Cs2PbZn2Se3S (Cm)
functional: rev-vdW-DF2
hole mass (harmonic mean over directions): 1.009 m_e

Hf4S3Se3Te2 (P3m1)
functional: WC
density of states within about 0.4 eV of the Fermi level: 0.216 states/eV per atom

gallium tantalum oxide (GaTaO4) (Cmmm)
functional: WC
mean electron effective mass: 0.60 electron masses

La-Cd-Sn compound La3Cd2Sn2 (Immm)
functional: GGA-PBEsol
computed band gap: 0.0 eV

Ta-Al compound TaAl4 (R-3m)
functional: HSE
formation energy: -0.1 eV per atom

magnesium zinc sulfide (MgZn3S4) (P3m1)
functional: r²SCAN
formation energy: -1.2 eV per atom

RbNiBiF6 (P3)
functional: PBEsol+DMFT
largest lasting moment of a d shell in the paramagnet: 1.932 μB
largest instantaneous moment of a d shell: 1.949 μB

LaAgMgAl4 (P4/mmm)
functional: LDA (VWN)
computed band gap: 0.0 eV